Computed values

[PBE0-D3(BJ)] gaseous CuCp(PH3): r(Cu-C) between the central atom and the ligand = 2.185 Å, r(Cu-P) between the central atom and the ligand = 2.096 Å, q_IAO of the central Cu = 0.74 e, q_Bader(Cu), central atom = 0.38 e
[PBE0-D3(BJ)] gaseous CuEt: r(Cu-C) between the central atom and the ligand = 1.891 Å, q_IAO of the central Cu = 0.29 e, q_Bader(Cu), central atom = 0.21 e
[ωB97X-D3(BJ)] gaseous Cu(CO)3⁻, singlet, anion of: tricarbonylcopper: central atom–ligand distance d(Cu–C) = 1.824 Å, angle C-Cu-C = 120 degrees
[ωB97X-D3(BJ)] gaseous Cu(C2H4), name: (ethylene)copper: central atom–ligand distance d(Cu–C) = 2.509 Å